Calculations on tetragonal Fe3CoMnNi (P4mm, No. 99) (-1.6% equibiaxial strain in (001)) with PET-OMat-S (machine-learned potential) yield a volume of 11.3 Å³ per atom.